We ran r²SCAN ΔSCF on r²SCAN+rVV10 geometries on an N atom (in a molecule with no bond to the surface; bonded to 2 C and Hf; accepting an H bond from O; one of 4 alike) of intact adsorbed Hf(NEt2)4 on α-cristobalite SiO2 (101) with silanol number αOH = 4.9 nm⁻² (single silanols) (surface coverage 0.61 nm⁻²) (remark: not checked against measurements; at best metastable, as a reacted form is lower) and found that its core-level N 1s binding-energy shift (relative to N bonded to 2 C and Hf in gaseous Hf(NEt2)4) is 0.32 eV, its initial-state part of the N 1s shift (relative to N bonded to 2 C and Hf in gaseous Hf(NEt2)4) is 0.92 eV and its final-state (screening) part of the N 1s shift (relative to N bonded to 2 C and Hf in gaseous Hf(NEt2)4) is -0.60 eV.
We ran HSE06 ΔSCF on r²SCAN geometries on a fluorine–nitrogen defect pair (F_O–N_O) in alpha-Al2O3 (charge 0, atom: N with 4 Al at 1.83 to 1.88 Å, part of the defect) (remark: such values missed their lab check) and found that its N 1s core-level binding energy shift relative to substitutional N on the O site in charge state -1 is 0.79 eV.
We ran r²SCAN ΔSCF on As on N's site in β-Si3N4 (space group P63/m) (charge +2, on the N site with 3 Si at 1.73 Å, atom: N with 3 Si at 1.89 Å and 1 As at 2.05 Å, 2.0 Å from the defect) (remark: such values missed their lab check) and found that its N 1s core-level shift relative to the same site in the perfect crystal is 2.82 eV, its N 1s binding energy minus its site-averaged value in the defect-free lattice is 2.52 eV, its initial-state contribution to the N 1s core-level shift relative to the same site in the perfect crystal is 3.58 eV and its final-state contribution to the N 1s core-level shift relative to the same site in the perfect crystal is -0.76 eV.
When an N atom (in C3H2CoNO4; bonded to H, O and Co, and to Ru of the surface) of reacted Co(CO)3(NO) (turned into C3HCoNO4 (with H from the slab, on H and Ru)) on Ru(0001) with 1 ML of H in fcc sites (surface coverage 0.99 nm⁻²) is calculated with r²SCAN ΔSCF on r²SCAN+rVV10 geometries (remark: not checked against measurements; other products may be lower), the ΔBE(N 1s) vs. N bonded to O and Co in Co(CO)3(NO)(g), bare-surface work function added is -4.25 eV, the initial-state part of the N 1s shift (relative to N bonded to O and Co in gaseous Co(CO)3(NO), after adding the adsorbate-free surface's work function) is -1.78 eV and the final-state (screening) part of the N 1s shift (relative to N bonded to O and Co in gaseous Co(CO)3(NO), after adding the adsorbate-free surface's work function) is -2.47 eV.
We ran HSE06 ΔSCF on r²SCAN geometries on hydrogen at an interstitial site (H_i) in cubic BN (charge +1, atom: N with 1 H at 1.01 Å and 3 B at 1.56 Å, 1.0 Å from the defect) (remark: such values missed their lab check) and found that its EB(N 1s) − EB(N 1s, perfect crystal) is 1.48 eV.
When an N atom (bonded to 1 H at 1.00 Å and 3 Ga at 1.95 Å; bonded to the added H; 6.4 Å into the GaN from the interface at the N face (000-1) of GaN) at interstitial H (charge +1; 5.4 Å into the GaN from the interface at the N face (000-1) of GaN) in a stack of fully strained Al0.25Ga0.75N on (0001) GaN is calculated with PBEsol ΔSCF on HSE06 geometries (remark: atoms' shifts narrowly missed their lab check; one small model of the interface; the alloy is an ordered stand-in), the N 1s binding energy shift referenced to the average in the interior of defect-free GaN is 1.08 eV, the initial-state (IS) core-level shift ΔEIS of N 1s, with the mean binding energy inside the defect-free GaN taken as zero is 0.71 eV and the final-state shift ΔE_fin(N 1s) relative to the defect-free GaN interior mean is 0.37 eV.
We ran HSE06 ΔSCF on an N atom (bonded to 3 Si at 1.71 to 1.83 Å; 6.3 Å from the defect's centre; 5.7 Å into the amorphous Si3N4 from the interface at the metal face (0001) of Al0.25Ga0.75N) at interstitial H (charge +1; 1.5 Å into the amorphous Si3N4 from the interface at the metal face (0001) of Al0.25Ga0.75N) in a stack of polar-oriented Al0.25Ga0.75N with Si3N4 overlayers (remark: atoms' shifts narrowly missed their lab check; one small model of the interface; includes this model's interface dipole) and found that its N 1s binding energy shift referenced to the average in the interior of defect-free Al0.25Ga0.75N is 0.43 eV.
We ran PBEsol ΔSCF on HSE06 geometries on an N atom (bonded to 1 H at 1.02 Å and 2 Si at 1.74 to 1.75 Å; 2.1 Å from the defect's centre; 2.0 Å into the amorphous Si3N4 from the interface at the Ga face (0001) of GaN) at an N vacancy (charge +1; 3.7 Å into the amorphous Si3N4 from the interface at the Ga face (0001) of GaN) in a stack of Si3N4 on the polar faces of GaN (remark: atoms' shifts narrowly missed their lab check; one small model of the interface; includes a wider rearrangement of the stack) and found that its N 1s CLS vs. the same atom with the defect absent is -0.63 eV, its N 1s binding-energy shift excluding final-state screening, vs. the same atom with no defect is -0.77 eV and its final-state term of ΔEB(N 1s) relative to the same atom in the defect-free model is 0.14 eV.